Simulation summary

Crystal  Space group  System  Functional  Result
barite (barium sulfate)  -  interstitial H atom  DFT-HSE06  transition level above valence band (+1/-1) 4.34 eV; transition level below conduction band (+1/-1) 3.77 eV
PtP$_2$S$_6$  C2, No. 5  S-site Se, 4c lattice site at (0.24, 0.16, 0.24) in reduced coordinates  DFT-HSE06  transition level above valence band (-2/-3) 1.71 eV; transition level below conduction band (-2/-3) 0.20 eV